{"formula": "dissociation of adsorbed RhH(PF3)4 into adsorbed Rh(PF3)4 and H on H-precovered Rh(111) (7.6 H atoms per nm²)", "case": "1.57 nm² of surface per periodic cell", "xc": "optB88-vdW//rev-vdW-DF2", "remark": "the same calculation in rev-vdW-DF2 missed its lab check on clean surfaces' barriers", "E_a from the adsorbed reactant [eV]": 0.17, "E_TS − E(gas-phase reactant) [eV]": -1.38}
{"formula": "reaction Ni(CH3CH(CH2)NC(CH3)NCH(CH3)CH3)* → Ni* + CH3CH(CH2)NC(CH3)NCH(CH3)CH3* on Ni/Si-terminated NiSi(010) (axes b < a < c)", "xc": "rev-vdW-DF2", "remark": "this method missed its lab check; the barrier may be too low, as DFT didn't follow the whole path", "E_a from the adsorbed reactant [eV]": 1.15}